{"formula": "low-density amorphous InGaZnO4 (5.53 g/cm³)", "case": "O atom (neighbours Ga at 1.85 Å (which has 4 O), Ga at 1.89 Å (4 O), Zn at 2.03 Å (4 O); 2.53 Å from the defect) at an O vacancy (charge +2; the missing O was bonded to 1 In, 1 Ga and 1 Zn; nearest metals Zn at 2.4 Å, In at 2.5 Å, Ga at 2.7 Å, Zn at 3.0 Å and In at 3.2 Å)", "xc": "HSE06 on r2SCAN geometries", "remark": "such values missed their lab check; a learned potential made the glass", "¹⁷O quadrupolar coupling constant C_Q [MHz]": 4.94, "EFG tensor asymmetry": 0.18}
{"formula": "C in an interstitial site of the Σ3 (111)[1-10] symmetric tilt boundary of CsCl-type NiAl", "case": "with 3.52 solute atoms per square nanometre", "xc": "r2SCAN + Landauer transport", "remark": "this method missed its lab check on pure metals' clean boundaries; may not be converged", "solute contribution to the specific grain boundary resistance [fΩ m²]": 0.092, "specific resistance [fΩ m²]": 0.791, "average electron reflection coefficient [%]": 46.1, "specific Landauer conductance (per unit area) [×10¹⁵ S/m²]": 0.5823}
{"formula": "HfO2/SiO2 gate stack on Si0.5Ge0.5(001) biaxially strained to Si", "case": "Si atom (bonded to 4 O at 1.61 to 1.63 Å; 1.9 Å into the amorphous SiO2 from the Si0.5Ge0.5/SiO2 interface at the channel's upper face) in a stack", "xc": "HSE06", "remark": "one small model of the interface; the alloy is an ordered stand-in", "ground-state Si partial charge from intrinsic atomic orbitals [e]": 1.83}
{"formula": "gaseous MoCl3(PMe3)⁺", "case": "triplet, cation of: trichloro(trimethylphosphine)molybdenum", "xc": "ωB97X-D3(BJ)", "ZPE [eV]": 3.271}
{"formula": "12.5 cat.% Gd + 6.25 cat.% Ge co-doped tetragonal Hf0.5Zr0.5O2 (P42/nmc) with compensating O vacancies on 3.12% of O sites", "case": "zero pressure, one Hf13Zr13Gd4Ge2O62 SQS", "xc": "LDA", "remark": "not checked against measurements", "tr(ε∞)/3": 5.20}
{"formula": "the gas-phase dissociative electron attachment e⁻ + SiMe2(OtBu) → SiMe(OtBu)⁻ + CH3", "xc": "r2SCAN-D4//ωB97X-D3(BJ)", "remark": "not checked against measurements", "thermochemical threshold Eth(0 K) [eV]": 2.04}
{"formula": "monoclinic hafnium(IV) oxide", "case": "C at an interstitial site, total magnetization (μB): 0 for q = 0, 1 for q = -1, metastable minimum for q = 0", "xc": "r2SCAN", "remark": "one charge is never the lowest (negative U); such barriers missed their lab check, and real ones can be far lower", "Eb (Marcus), electron capture, q = 0 [eV]": 0.01}
{"formula": "freestanding (101)-oriented ZrO2 thin film 8 cation layers thick, cut from the ferroelectric orthorhombic Pca2_1 phase", "case": "polar axis along c, 5 H2O adsorbed on each surface per 37 Å² cell", "xc": "r2SCAN+rVV10", "remark": "this method missed its lab check; includes the effect of the field from its faces' net charge; it may have no barrier to the lower form; only metastable", "reaction energy per H2O taken up by the bare film (negative if exothermic) [eV]": -1.261}
{"formula": "dissociative electron ionisation of an isolated CHFClBr molecule giving neutral CHClBr, F⁺ and 2 outgoing electrons", "xc": "ωB97M-V//ωB97X-D3(BJ)", "thermochemical threshold Eth(0 K) [eV]": 22.07}
{"formula": "amorphous In-Ga oxide (In:Ga = 1:2)", "case": "H atom (neighbours In at 1.85 Å (which has 4 O), Ga at 1.87 Å (5 O); nearest O at 2.51 and 2.56 Å) at an O vacancy holding one H (charge +1; as H on metal; the missing O was bonded to 2 In and 2 Ga; nearest metals Ga at 1.8 Å, Ga at 2.2 Å, In at 2.3 Å, In at 2.7 Å and Ga at 3.5 Å)", "xc": "LAK on r2SCAN geometries", "remark": "such values missed their lab check, which had only other elements; a learned potential made the glass; includes a lasting rearrangement of the glass", "electric quadrupole coupling constant C_Q of the ²H nucleus [MHz]": 0.056, "EFG tensor asymmetry": 0.32}
{"formula": "the gas-phase protolysis TiCl4 + N2H4 → Ti(NH2NH)Cl3 + HCl", "xc": "ωB97M-V//ωB97X-D3(BJ)", "remark": "this method missed its lab check on activation energies", "H(TS) − H(separated reactants) at 298 K on the singlet (S = 0) surface [kJ/mol]": 10.2}
{"formula": "anatase (titanium(IV) oxide)", "case": "Mg at an interstitial site, in the most stable geometry along its diffusion pathway", "xc": "r2SCAN", "remark": "not checked against measurements", "minimum principal component of the elastic dipole tensor, charge state +2, Fermi level at the valence band maximum (positive for expansion) [eV]": 5.9, "elastic dipole P_mid (intermediate eigenvalue, positive for outward expansion of the crystal), charge +2, EF = VBM [eV]": 9.7, "maximum eigenvalue of the elastic dipole tensor Pij for q = +2 and EF = E_VBM (positive = expansive) [eV]": 18.0}
{"formula": "reaction Ni(Cp)* → Ni* + (Cp)* on Ni/Si-terminated NiSi(111)", "xc": "rev-vdW-DF2", "remark": "this method puts whole depositions too far uphill", "ΔEr (each adsorbed species calculated separately) [eV]": -0.29}
{"formula": "HfCl4 adsorbed on the α-quartz SiO2 (0001) surface (9.7 geminal silanols nm⁻²)", "case": "intact molecule, surface coverage 0.70 nm^-2", "xc": "r2SCAN+rVV10", "sum of the net atomic Bader charges over the adsorbate [e]": -0.05, "adsorption-induced vacuum level shift [eV]": 0.77}
{"formula": "gaseous GaBrI⁻", "case": "singlet, anion of: bromoiodogallium", "xc": "ωB97X-D3(BJ)", "stockholder (Hirshfeld) charge on Ga [e]": -0.05, "stockholder (Hirshfeld) charge on Br [e]": -0.46, "stockholder (Hirshfeld) charge on I [e]": -0.49}
{"formula": "bare tungsten(110)", "case": "HfCl4 adsorbed on a full inhibitor layer of isopropanol (bound by iPrOH → C3H7O* + ½ H2; 4.0 per nm²), less one molecule per cell,, simulation cell cross-section 1.48 nm²", "xc": "optB88-vdW//r2SCAN+rVV10", "remark": "not checked against measurements", "adsorption energy for molecular (undissociated) adsorption, negative if favorable [eV]": -0.47}
{"formula": "clean (111) surface of iridium", "case": "F atom (bonded to Ir of the surface; one of 2 alike) of reacted F2 (split into 2 × F (on Ir)), surface coverage 0.98 nm⁻²", "xc": "r2SCAN on r2SCAN+rVV10 geometries", "remark": "other products may be lower", "Q_Bader of F (ground state) [e]": -0.56, "Q_Bader of F (final state, incl. core-hole charge) [e]": 0.01, "number of electrons gained by the adsorbate on core-hole formation from Bader analysis, which overestimates the charge transfer": 0.47}
{"formula": "gas-phase dissociative ionization e⁻ + RhMe(CO)3 → RhMe(CO)2 + CO⁺ + 2 e⁻", "xc": "ωB97M-V//ωB97X-D3(BJ)", "remark": "not checked against measurements", "thermochemical threshold Eth(0 K) [eV]": 15.61}
{"formula": "intermediate in the aqueous cleavage of the Sn-O bond of Sn(OH)3-OGa(OH)2(H2O) (a cluster model of an oxide of In, Ga, Zn or Sn, such as IGZO or ITO) by F⁻", "case": "3 further explicit waters, etchant at 1 mol/L, a path on which the metal first binds the new group; at this point: with the bond whole and a new group other than water on the metal", "xc": "ωB97M-V/SMD//B3LYP-D4", "Sn-O Wiberg bond order (bond to the leaving group)": 0.37, "central Sn atomic charge (IAO) [e]": 1.99, "IAO partial charge of the leaving oxygen atom [e]": -0.85, "Sn-F Wiberg bond order (new bond)": 0.45}
{"formula": "6.25 cat.% La + 3.12 cat.% Si co-doped tetragonal HfO2 (P42/nmc) with compensating O vacancies on 1.56% of O sites", "case": "zero pressure, one Hf29La2SiO63 SQS", "xc": "LDA", "remark": "not checked against measurements; the tetragonal cell is distorted, and is tetragonal only on average; the cell is held, and may deform if free", "tr(ε∞)/3": 5.09}
{"formula": "transition state 2 of the Si(NH2)2(OH)-NHSiH3 + OH⁻ reaction in water (Si-N cleavage, silicon nitride cluster model)", "case": "3 further explicit waters, etchant at 1 mol/L, associative path; at this point: H transfer", "xc": "ωB97M-V/SMD//B3LYP-D4", "Si-N Wiberg bond order (bond to the leaving group)": 0.45, "central Si atomic charge (IAO) [e]": 1.74, "IAO partial charge of the leaving nitrogen atom [e]": -1.04}
{"formula": "gaseous Re(NH2)", "case": "name: amidorhenium", "xc": "binary-encounter-Bethe (BEB) theory on Hartree-Fock orbitals with an ωB97M-V threshold", "remark": "not checked against measurements; Hartree-Fock's electronic state may differ from DFT's", "kiz (Maxwellian, Te = 2 eV) [m³/s]": 8e-16, "kiz (Maxwellian, Te = 3 eV) [m³/s]": 4.2e-15, "kiz (Maxwellian, Te = 5 eV) [m³/s]": 1.9e-14, "kiz (Maxwellian, Te = 10 eV) [m³/s]": 7.5e-14}
{"formula": "the reactant complex of the gas-phase reaction Mo(CO)5 + Si(OH)(NH2)3 → MoH(OSi(NH2)3)(CO)5", "case": "singlet; second reactant: a molecular model of a silanol on nitride; surface modeled: silicon nitride", "xc": "r2SCAN-D4//ωB97X-D3(BJ)", "remark": "not checked against measurements", "relative enthalpy ΔH at 298 K (isolated reactants taken as zero) [kJ/mol]": -127.6}
{"formula": "gaseous PtBr2⁺", "case": "doublet, cation of: platinum dibromide", "xc": "ωB97X-D3(BJ)", "remark": "a ground state's spin is unsure", "harmonic normal-mode frequency no. 1 of 3 counted from the lowest [cm⁻¹]": 49, "harmonic normal-mode frequency no. 2 of 3 counted from the lowest [cm⁻¹]": 278, "harmonic normal-mode frequency no. 3 of 3 counted from the lowest [cm⁻¹]": 326}